1. orthorhombic PdPtAuTe4 [Imma]: r²SCAN+rVV10 interband part of Im ε(ω) at a photon energy of 0.5 eV 45, interband part of Im ε(ω) at a photon energy of 0.75 eV 42, interband part of Im ε(ω) at a photon energy of 1 eV 33, interband part of Im ε(ω) at a photon energy of 1.25 eV 22, interband part of Im ε(ω) at a photon energy of 1.5 eV 20, interband part of Im ε(ω) at a photon energy of 2 eV 15
2. orthorhombic Ca2Pt5Ga4 [Fmmm]: r2SCAN meta-GGA elastic stiffness C44 37.5 GPa, elastic stiffness C55 61.5 GPa, elastic stiffness C66 49.5 GPa
3. orthorhombic CaIr5P2 [Immm]: r2SCAN meta-GGA perceptual lightness L* 80, CIELAB a* -3, b* coordinate in CIELAB colour space 7, CIELAB chroma C* 8
4. orthorhombic BaPdAl4 [Pmma]: r2SCAN meta-GGA Pd quadrupolar coupling constant CQ (absolute value) 56.3 MHz, frequency of the uppermost Pd NQR line 15.3 MHz